Si (silicon), Bi-vacancy complex, charge -1, spin 1, about C3v symmetry, nucleus: Bi with 3 Si at 2.71 Å, part of the defect, 3.27 Å from the atom with the most spin / r2SCAN on HSE06 geometries (remark: rough, as it's sensitive to the k-mesh; the isotropic part lacks core polarization) / ²⁰⁹Bi isotropic hyperfine coupling constant A$_{iso}$ 187 MHz / anisotropic ²⁰⁹Bi hyperfine constant b (A∥ = a + 2b) 4.07 MHz